Simulation summary

| crystal | symmetry | functional | reflectance (450 nm) [%] | reflectance (550 nm) [%] | reflectance (633 nm) [%] | reflectance (650 nm) [%] |
|---|---|---|---|---|---|---|
| Sc2MgZnGa2 | P-6m2, No. 187 | r2SCAN | 39 | 48 | 52 | 53 |